Simulation summary

formula  symmetry  method  result
Sm3CuSiS7  P63  r²SCAN  n(Sm 5d) per atom summed over filled states 1.8; n(Cu 3d) per atom summed over filled states 9.7; band center ε_3d − E$_{VBM}$ of occupied Cu states -1.70 eV; n(Si 3p) per atom summed over filled states 2.2; n(S 3p) per atom summed over filled states 4.7; band center ε_3p − E$_{VBM}$ of occupied S states -2.68 eV
Sc4BiAsSe2  P2/m  r²SCAN  bare conduction-electron plasma energy E$_{p}$ 3.68 eV; lowest principal unscreened plasma frequency 3.04 eV; ħω of the lowest plasmon 17.34 eV; total solar absorptance of an opaque surface 59 %; luminous transmittance of a 10 nm thick film 43 %; hyperbolic window width 0.02 eV
Ga$_{5}$RuSc$_{6}$  Cmmm, No. 65  r²SCAN  bare conduction-electron plasma energy E$_{p}$ 2.27 eV; lowest principal unscreened plasma frequency 2.00 eV; ħω of the lowest plasmon 14.45 eV; total solar absorptance of an opaque surface 43 %; luminous transmittance of a 10 nm thick film 20 %; hyperbolic window width 0.00 eV
AlTa$_{4}$P  P4/mcc, No. 124  r²SCAN  partial DOS of Ta 5d states at E$_{F}$ per eV and Ta atom 0.59; partial DOS of Al 3p states at E$_{F}$ per eV and Al atom 0.071; partial DOS of P 3p states at E$_{F}$ per eV and P atom 0.047
Ti5Re4Rh  P4/mmm  r²SCAN  Ti–Re nearest-neighbor distance 2.65 Å; Ti–Rh nearest-neighbor distance 2.71 Å
Al$_{2}$Ni$_{5}$Fe  Pbam, No. 55  r²SCAN  total magnetic moment per atom 0.51 μB per atom
C$_{8}$H$_{10}$N$_{4}$NiO$_{6}$  P2$_{1}$/c, No. 14  r²SCAN+rVV10  on-site magnetic moment m_Ni 1.67 μ_B
Ru$_{19}$Er$_{5}$P$_{12}$  P$\bar{6}$2m, No. 189  r²SCAN  ω$_{p}$ 2.08 eV; Fermi-surface rms average of v$_{F}$ 2.46 ×10⁵ m/s; product of electrical resistivity ρ and carrier mean free path λ 29.7 ×10⁻¹⁶ Ω m²; ω$_{p}$,min 1.36 eV; highest plasma frequency ω$_{p}$ in any direction 3.06 eV; ρ × λ (best axis) 14.0 ×10⁻¹⁶ Ω m²